DFT results

A neutral Lu vacancy defect (Vac_{Lu}) in a sheet of LuH2Br (32-atom cell, from the pure elements) was studied in DFT-PBEsol, where its defect formation enthalpy ΔHf equals 6.15 eV.
Zn substituting for Cu in Y2CuAl3 [P3m1] (1 in 4) was studied in PET-OMat-S (machine-learned potential), where its energy of substitution equals -0.32 eV.
Within DFT (r2SCAN), GaCdAgTe2Se [Cc] is found to have a mean atomic volume of 30.1 Å³/atom.
A neutral Pd vacancy defect (Vac_{Pd}) in PdK2O2 [Cmc21] (30-atom cell) was studied in DD-r2SCANH, where its calculated highest occupied to lowest unoccupied eigenvalue gap equals 1.787 eV, its cell spin magnetic moment equals 2 μ_B and its largest single-site spin moment (m_max) equals 0.421 μ_B.
Within DFT (r2SCAN), Sc4SbS2 [Cmcm] is found to have a K0 of 91 GPa.
Within DFT (r2SCAN), the (10-10) ZrYP2 surface [R-3m] (6.6 Å film) is found to have a density of electronic states g(E) within roughly 0.2 eV on either side of the Fermi level of 0.633 states/eV per atom.
Within DFT-PBEsol, the (11-20) Ni2TiZrGe2 surface [R3m] (8.1 Å film) is found to have an ionization energy of 3.96 eV.
Within SevenNet-0 (machine-learned potential), Ni3Pd3Ge2Si [P-62m] (remark: doubtful: it relaxed to a cell whose proportions differ from the given one's by over 8%) is found to have a K0 of 167 GPa.
the (11-20) CuSiAsS surface [R3m] (9.4 Å film) was studied in HISS, where its ionization energy equals 6.01 eV.
Ni6GeTe2 [I4mm] was studied in DFT-PBEsol, where its a-axis lattice constant equals 3.679 Å, its length of lattice vector c equals 18.70 Å, its theoretical density equals 8.919 g cm⁻³, its mean NN distance equals 2.479 Å and its shortest interatomic distance equals 2.465 Å.
Within mBEEF, NdGa6 [P4/nbm] is found to have a density of electronic states g(E) within roughly 0.4 eV on either side of the Fermi level of 0.428 states/eV per atom, a spin polarization near the Fermi level of 35.28 % and a largest single-site spin moment (m_max) of 3.039 μ_B.
Pd-site Cd (Cd_{Pd}) (10-fold site) in Pd3S [Cmcm] (1 in 24) was studied in hybrid DFT (HSE06), where its energy of substitution equals 0.32 eV.
the (11-20) Al2InP2Sb surface [P3m1] (4.1 Å film) was studied in DFT (r2SCAN), where its surface energy γ equals 0.45 J/m2.
Within PBEsol+DMFT, LaCu3O4 [Pm-3n] is found to have a largest paramagnetic-state d-shell local moment at long times of 0.133 μ_B and a max. instantaneous d moment of 0.626 μ_B.
Within DFT (LDA), the (1 0 0) IrLaSbO surface [P4/nmm] (12.6 Å film) is found to have a workfunction of 3.74 eV.
Neutral interstitial O (O_{i}) in CrKS2 [R3m] (28-atom cell) was studied in DFT (r2SCAN), where its cell spin magnetic moment equals 21 μ_B and its largest single-site spin moment (m_max) equals 2.965 μ_B.